DFT results

Within GGA-PBEsol, the (110) surface of MnCoSb4 in P2/m (5.7 Å film) is found to have a magnetization M of 0.1 Bohr magnetons per atom.
Within GGA-PBE, yttrium tetraboride in P4/mbm is found to have a density of states within about 0.4 eV of the Fermi energy of 0.118 states/eV per atom.
Within GGA-PBEsol, a (100) film of Sc3In2N5 (about 9 Å thick ({211} on the underlying cubic axes)) is found to have a unit cell dimension a of 3.216 Å, a b lattice parameter of 7.820 Å, a mean nearest-neighbor separation of 2.093 Å and a thickness d from the bottommost to the topmost atom of 8.191 Å.
A nitrogen atom occupying an oxygen lattice site (N_O) (site 3 of 3) in ordered Mg0.75Zn0.25O in P4/mmm (under +1.6% of biaxial strain in the (001) plane, 1 in 16) was studied in RPBE (remark: doubtful: the moment doesn't fit the electron count, so bands are partly filled on this k-mesh), where its net spin magnetization integrated over the cell equals 0.630 μB and its maximum spin magnetic moment on a single atom equals 0.222 μB.